At the r2SCAN + T-matrix level, the point defect Sr(In) in ZnInGaO4 (R3m) (ordered structure, -1 charge state) (remark: not checked against measurements; the defect's scattering is probably a little low; a charged defect's resonance can depend on the cell's size; the real, disordered material conducts heat much less well) shows a lowest phonon resonance frequency (sharp or broad resonance) in the scattering phase shifts of 2.0 THz.

According to HSE06 (partly with r2SCAN force constants) + T-matrix, the point defect W(C) in diamond (C) (net charge: +1, unpaired electrons: 1) (remark: not checked against measurements; leaves out scattering by the defect's spin or reorientation; rough, as its electronic state depends on the k-points; the force constants are rough) has a lowest phonon resonance frequency (sharp or broad resonance) in the scattering phase shifts of 3.5 THz.

At the r2SCAN + T-matrix level, the point defect Ir(C) in zinc-blende SiC (charge state +1) (remark: not checked against measurements; the defect's scattering is probably a little low; a charged defect's resonance can depend on the cell's size) shows a lowest phonon resonance frequency (sharp or broad resonance) in the scattering phase shifts of 2.9 THz.

At the HSE06 (partly with r2SCAN force constants) + T-matrix level, the point defect B(i) in GaN (charge state +1) (remark: not checked against measurements; the defect's scattering is probably a little low; a charged defect's resonance can depend on the cell's size) shows a lowest phonon resonance frequency (sharp or broad resonance) in the scattering phase shifts of 4.1 THz.

At the PBEsol (partly with r2SCAN force constants) + T-matrix level, the point defect C(O) in sapphire (Al2O3) (net charge: -1, unpaired electrons: 1) (remark: not checked against measurements; the defect's scattering is probably a little low; a charged defect's resonance can depend on the cell's size; leaves out scattering by the defect's spin or reorientation) shows a lowest phonon resonance frequency (sharp or broad resonance) in the scattering phase shifts of 10 THz.

At the PBEsol (partly with r2SCAN force constants) + T-matrix level, the point defect Cl(As) in cubic BAs (charge state 0, 2 unpaired spins) (remark: not checked against measurements; leaves out scattering by the defect's spin or reorientation; from a small supercell, whose images affect the defect strongly) shows a lowest phonon resonance frequency (sharp or broad resonance) in the scattering phase shifts of 3.0 THz.

At the HSE06 (partly with r2SCAN force constants) + T-matrix level, the point defect Zr(Ga) in β-Ga2O3 (charge state +1, on the octahedral gallium site) (remark: not checked against measurements; the defect's scattering is probably a little low; a charged defect's resonance can depend on the cell's size) shows a lowest phonon resonance frequency (sharp or broad resonance) in the scattering phase shifts of 3.0 THz.

At the PBEsol (partly with r2SCAN force constants) + T-matrix level, the point defect Mg(i) in Ge (charge state +2) (remark: not checked against measurements; the host's gap nearly or wholly closes in this functional) shows a lowest phonon resonance frequency (sharp or broad resonance) in the scattering phase shifts of 3.4 THz.

According to r2SCAN + T-matrix, the point defect Se(N) in β-Si3N4 (N position 2c on the triad axis, defect with net charge +1) (remark: not checked against measurements; the defect's scattering is probably a little low; a charged defect's resonance can depend on the cell's size; this method makes the pure crystal's conductivity far too high) has a lowest phonon resonance frequency (sharp or broad resonance) in the scattering phase shifts of 3.7 THz.

According to r2SCAN + T-matrix, Ni on In's site in bixbyite In2O3 (Ia-3) (S6-symmetric In site, charge +1) (remark: not checked against measurements; the defect's scattering is probably a little low; a charged defect's resonance can depend on the cell's size; the change in the bonds probably reaches beyond the atoms calculated) has a lowest phonon resonance frequency (sharp or broad resonance) in the scattering phase shifts of 4.7 THz.

According to r2SCAN + T-matrix, the point defect Mg(i) in Si (charge state +2) (remark: not checked against measurements) has a lowest phonon resonance frequency (sharp or broad resonance) in the scattering phase shifts of 7.2 THz.